Simulation summary

compound, symmetry, case, functional, remark, result, lab value
α-cristobalite-structured SiO2(111) with a Rh(111) overlayer, -, -, r2SCAN+rVV10, this method failed a lab check: a work of adhesion's change between two substrates, "work of separation (WoS) 0.33 J/m^2; min(W_sep, 2γ_metal) 0.33 J/m^2; contact angle (CA) 151 degrees", -
BaSnS2 (barium tin sulfide), P21/c, -, r2SCAN with spin–orbit coupling, -, thermoelectric power of the undoped crystal at 900 K -226 μV/K, -
HfAs2O7, C2/c, -, DFT (r2SCAN), -, Fröhlich electron-phonon coupling parameter for holes 6.77, -
Gd-Mg-Hg-In compound Gd3Mg3HgIn2, P-62m, -, DFT (r2SCAN), -, EFG Vzz (Hg) -10.6 ×10²¹ V/m²; asymmetry parameter η of the Hg EFG tensor 0.23; absolute value of eQV_zz/h at the mercury nucleus 99.4 MHz; maximum mercury nuclear quadrupole resonance (NQR) frequency 50.2 MHz, -
C22H30MnN12O8, P-1, -, r2SCAN with spin–orbit coupling, -, magnetocrystalline anisotropy constant 0.0031 MJ/m³; magnetic anisotropy ΔE 0.013 meV per magnetic atom, -
ScMnPt2, Pmmm, -, r2SCAN with spin–orbit coupling, -, magnetocrystalline anisotropy constant 2.16 MJ/m³; magnetic anisotropy ΔE 0.88 meV per magnetic atom, -
"glassy Fe-Si-Zr (12 at.% Si and 11 at.% Zr, balance Fe)", -, -, DFT (r2SCAN), a learned potential made the glass; the density missed its lab check, Young's modulus (Y) 118.766 GPa; mean coordination by solid-angle shells 12.375; mean bond length by solid-angle shells 2.648 Å, -
KSb, P21/c, -, revTPSS, -, computed direct band gap 0.84 eV, band gap = 0.9 eV
CuPtRhS4 (copper platinum rhodium sulfide), Imma, positive charge carriers (holes), HSE06 with spin–orbit coupling, -, Seebeck coefficient S at T = 600 K and doping concentration 1e+18 cm⁻³ 830 μV/K; Seebeck coefficient S at T = 600 K and doping concentration 1e+19 cm⁻³ 632 μV/K; Seebeck coefficient S at T = 600 K and doping concentration 1e+20 cm⁻³ 433 μV/K; Seebeck coefficient S at T = 600 K and doping concentration 1e+21 cm⁻³ 233 μV/K, -
AgIn5Se8 (silver indium selenide), P-42m, -, HSE06 with spin–orbit coupling, -, "intrinsic charge-carrier density (ni, 600 K) 5.5e+14 per cm³", -
Mg-Ir-Ga compound MgIrGa, P-6m2, -, DFT (r2SCAN), -, convex hull distance ΔE_hull 49 meV per atom, -
CaZnF4, I41/a, "interstitial F, in the growth that favours it most", r2SCAN with HSE06 band edges, further charges may be stable, formation energy with the Fermi level at midgap -0.27 eV, -
MoSe2/BiTeBr heterobilayer, -, -, r2SCAN+rVV10 with HSE06 band edges, "unreliable, as it has next to no gap; this method failed a lab check: barrier for holes", Ev(BiTeBr) - Ev(MoSe2) -1.249 eV, -
SrAgF6 (strontium silver fluoride), R-3m, -, DFT (r2SCAN), -, Curie point 140 K; TMF 235 K; Curie–Weiss temperature 235 K, -
LiOsO3 (lithium osmium oxide), R-3c, -, DFT (r2SCAN), -, EFG Vzz (Os) 2.99 ×10²¹ V/m²; asymmetry parameter η of the Os EFG tensor 0.00, -
Ba5Si2Bi, I4/mcm, -, DFT (r2SCAN), -, ΔEf -0.7 eV per atom, -
Ba2CoSbO6, C2/m, -, r2SCAN+U, -, average electron effective mass 31.00 m0, -
GeIr2Se5, P2/m, -, HSE06 with spin–orbit coupling, -, thermoelectric power of the undoped crystal at 600 K -306 μV/K, -
BaOs2Si2 (barium osmium silicide), Fddd, -, DFT (r2SCAN), -, EFG Vzz (Os) 27.8 ×10²¹ V/m²; asymmetry parameter η of the Os EFG tensor 0.40, -
Ti-Fe compound Ti2Fe3, I4/mmm, -, r2SCAN with spin–orbit coupling, -, orbital contribution to the Ti magnetic moment with spins oriented along the c axis -0.015 μB; m_orb(Ti) for M ∥ a -0.017 μB, -
Na2LuMoO4(PO4), Ibca, Mo antisite on the Lu site, hybrid DFT (HSE06), -, acceptor ionization energy (0/−) 5.06 eV; (0/−) defect level below the bottom of the conduction band 0.65 eV, -
Ag4Hg3Sn2Se9, P1, holes, r2SCAN with spin–orbit coupling, "The undoped crystal's own electrons and holes change the coefficient by 10 μV/K or more up to 10¹⁸ per cm³ at 600 K and up to 10¹⁹ at 900 K, and the second set's often at heavier doping and lower temperature too. Those values, of which some even have their sign reversed, hang on the gap, and on giving electrons and holes the same relaxation time. r2SCAN usually makes a gap too narrow. HSE06 gives these bands a gap of 0.95 eV", max. power factor/τ (T = 300 K) 6.4 ×10¹⁰ W/(m K² s); max. power factor/τ (T = 600 K) 17 ×10¹⁰ W/(m K² s), -
Cs2N2F, C2/m, -, r2SCAN+rVV10, -, ΔEf -1.3 eV per atom, -
Ag5Bi2F12 (silver bismuth fluoride), C2/m, -, r2SCAN shifted to the HSE06 gap, -, direct absorption coefficient at 589 nm 13 per μm, -
Ba3CaIrO6 (barium calcium iridium oxide), R-3c, 193Ir Mössbauer resonance, DFT (r2SCAN), -, Ir quadrupole splitting -4.35 mm/s; EFG Vzz (Ir) -28.2 ×10²¹ V/m²; asymmetry parameter η of the Ir EFG tensor 0.12, -
Lu(OH)2Cl, P21/m, at 300 K, r2SCAN+rVV10, -, frequency at 90% cumulative lattice thermal conductivity for 100 nm grains 199 cm^-1, -
BaHfN2, P4/nmm, "V on Hf's site, in the growth that favours it most", r2SCAN with HSE06 band edges, -, E_form at the VBM (q = +1) -0.58 eV; E_form at the VBM (q = 0) 0.82 eV; E_form at the VBM (q = -1) 3.55 eV, -
Ba-Au-In-Sn compound BaAuIn2Sn, Imm2, -, DFT (r2SCAN), -, EFG Vzz (Au) 4.23 ×10²¹ V/m²; asymmetry parameter η of the Au EFG tensor 0.95, -
Bi2Te3/ZrNI heterobilayer, -, -, r2SCAN+rVV10 with HSE06 band edges, this method failed a lab check: barrier for holes, Ev(ZrNI) - Ev(Bi2Te3) 0.163 eV, -
Ca3Nd2UN6 (calcium neodymium uranium nitride), C2/m, -, DFT (r2SCAN), 4f levels left out, DFT+SOC formation energy -1.550 eV per atom, -
"Se-Sb-S glass (37 at.% Sb and 12 at.% S, balance Se)", -, -, DFT (r2SCAN), -, static relative permittivity 22.077, -
ZnInGaO4 (zinc indium gallium oxide), R3m, Hf atom occupying an In lattice site, r2SCAN with HSE06 band edges, further charges may be stable, (+/0) defect level above the top of the valence band 2.98 eV, -